First-principles data

With optB88-vdW, we obtain for a free-standing 2D crystal of ordered In₀.₅Ga₀.₅S (space group P6₃mc, #186) (1 layer) (remark: doubtful) an electron affinity (EA) of 4.48 eV.